First-principles data

According to PBEsol, Al2Zn2N2SO (space group Pm) has an average of the 3 shortest interatomic distances from the Al site of 1.865 Å.